{"compound": "MgPt₁₂Ga₃", "space_group": "P4/mmm", "method": "WC", "N(E) within ~0.4 eV of EF [states/eV per atom]": 0.628}
{"compound": "Ca6NiSb2", "space_group": "P-62m", "system": "(10-10) surface, 14.2 Å film", "method": "MS-PBEl", "N(E) within ~0.2 eV of EF [states/eV per atom]": 0.529}
{"compound": "Sc₂Sb", "space_group": "P4/nmm", "system": "(101) surface, d_slab = 14.7 Å", "method": "r²SCAN", "average nearest-neighbor distance [Å]": 2.911, "slab thickness between the outermost nuclei [Å]": 13.11, "minimum interatomic distance [Å]": 2.774}
{"compound": "vacancy-ordered double perovskite Rb2PdI6", "system": "potassium-for-rubidium substitution, sublattice concentration 1/8", "method": "r2SCANh", "calculated largest spacing between adjacent energy levels near the Fermi level [eV]": 0.563, "calculated HOMO-LUMO energy gap ΔEHL [eV]": 0.563}
{"compound": "CsBC4N4", "space_group": "I41/a", "system": "neutral N-on-B antisite, 40-atom cell", "method": "r²SCAN", "calculated largest spacing between adjacent energy levels near the Fermi level [eV]": 2.411, "calculated HOMO-LUMO energy gap ΔEHL [eV]": 2.411}
{"compound": "VCrPd₁₄", "space_group": "P4/mmm", "system": "neutral vanadium antisite on the palladium site (site 3 of 5), 32 atoms per supercell", "method": "r²SCAN", "N(E) within ~0.4 eV of EF [states/eV per atom]": 1.069, "electron spin polarization in an energy window around EF [%]": 34.72, "total magnetization of the cell [μ_B]": 9.971, "largest single-site spin moment (m_max) [μ_B]": 3.392}
{"compound": "Ga₅AlSb₆", "space_group": "Pmm2", "system": "neutral oxygen interstitial (Oᵢ), 24-atom host supercell, chemical potentials taken from the elemental phases", "method": "HSE", "remark": "doubtful: it includes the strain energy of another functional's geometry", "formation enthalpy [eV]": -1.88}
{"compound": "Si₇C₃Ge₄", "space_group": "P1", "method": "GFN1-xTB (tight binding)", "N(E) within ~0.4 eV of EF [states/eV per atom]": 0.054}